r²SCAN run on BeWO4 (I41/amd), temperature: 300 finished: lattice thermal conductivity along [001] at 300 K obtained by solving the BTE with r2SCAN force constants = 20.06 W/(m K)
r²SCAN+rVV10 run on TlCuSe4 (P212121), temperature: 300 finished: lattice thermal conductivity along [001] at 300 K obtained by solving the BTE with r2SCAN force constants = 0.24 W/(m K)